DFT results

1. amorphous indium hafnium oxide (In:Hf = 5:1 in atomic ratio) with interstitial hydrogen: DD-PBE0 (remark: a learned potential made the glass; not checked against measurements) standard deviation across sites of the minimum activation energy for a single proton jump to another O, in the +1 charge state 0.27 eV
2. O_i in a-In-Ga-Zn-O (In:Ga:Zn = 1:3:6): DD-PBE0 (remark: a learned potential made the glass; not checked against measurements; it may sooner change its charge at some sites; a lower hop is often missed) standard deviation over sites of the lowest single-hop barrier (charge -2, the spare oxide ion moves on) 0.36 eV
3. F_O defect in a-Ga-Zn-O (Ga/Zn = 1/5): HSE06 (remark: a learned potential made the glass; not checked against measurements; a lower hop is often missed; one hop doesn't show how mobile it is) site-to-site standard deviation of the lowest single-hop migration barrier of F in charge state +1 0.42 eV
4. interstitial F in amorphous InGaZnO4 of low density (5.53 g/cm³): DD-PBE0 (remark: a learned potential made the glass; not checked against measurements; a lower hop is often missed; one hop doesn't show how mobile it is) site-to-site standard deviation of the lowest single-hop migration barrier of F in charge state -1 0.47 eV
5. vacant O site in amorphous In–Sn–Zn oxide (In:Sn:Zn = 1:1:1): HSE06 (relaxed in HSE06) (remark: a learned potential made the glass; not checked against measurements) standard deviation across sites of the minimum activation energy for a single vacancy jump, in the +2 charge state 0.32 eV
6. amorphous indium niobium oxide (In:Nb = 5:1 in atomic ratio) with interstitial hydrogen: DD-PBE0 (remark: a learned potential made the glass; not checked against measurements; only 4 of 12 sites gave a value; in r2SCAN it would probably ionise first at some sites) σ(E$_{m}$,min) over sites, metal-bound H → OH, q = -1 0.33 eV
7. V_O+H complex in a-InWO with In:W = 5:1: HSE06 (relaxed in HSE06) (remark: a learned potential made the glass; not checked against measurements; in r2SCAN it would probably ionise first at some sites) σ(E$_{m}$,min) over sites, metal-bound H → OH, q = +1 0.28 eV, σ of the lowest single-hop E$_{m}$ over sites (H transfer from metal to metal, charge +1) 0.71 eV
8. F_O defect in a-In-Ga-O (In/Ga = 2/1): DD-PBE0 (remark: a learned potential made the glass; not checked against measurements; a lower hop is often missed; one hop doesn't show how mobile it is; the sites that gave a value needn't be typical) site-to-site standard deviation of the lowest single-hop migration barrier of F in charge state +1 0.73 eV